{"compound": "CFC(O)O adsorbed on Ru(0001)", "method": "rev-vdW-DF2", "remark": "this method missed its lab check", "formation energy with H2O(g), CH4(g), HF(g) and H2(g) as reference species [eV]": 3.50}
{"compound": "Rh(cod)Cp adsorbed on Rh(111) precovered with 5.7 NH per nm²", "system": "1.57 nm² cell, cod: 1,5-cyclooctadiene", "method": "RPBE//rev-vdW-DF2", "remark": "the same calculation in rev-vdW-DF2 missed its lab check on clean surfaces", "formation energy (against Rh(cod)Cp(g)) [eV]": 0.27}
{"compound": "N adatom on Mo(110) precovered with 10.7 F atoms per nm²", "system": "in-plane cell area 1.12 nm²", "method": "r²SCAN+rVV10//rev-vdW-DF2", "remark": "the same calculation in rev-vdW-DF2 missed its lab check on clean surfaces; the layer rearranges into a higher form than its reference, and a lower one may exist; the layer has a lower arrangement that the search missed", "ΔEf [NH3(g)/H2(g) reference] [eV]": -0.59, "change in adsorption energy relative to the clean surface (positive = weaker binding) [eV]": 0.36}
{"compound": "Cl on O's site in amorphous InGaZnO4 of low density (5.53 g/cm³)", "system": "at an O site originally bonded to Ga at 1.81 Å, Ga at 1.90 Å, In at 2.14 Å, Fermi level at the conduction band minimum, against ½Cl2 and ½O2", "method": "DD-PBE0", "remark": "a learned potential made the glass; not checked against measurements; one site in one model", "E^f (q = +1) [eV]": 2.05}